DFT results

According to optB88-vdW, BiTaO2Se2 in Cmmm, orthorhombic (remark: doubtful: it includes the strain energy of another functional's geometry) has an energy of formation of -1.27 eV per atom.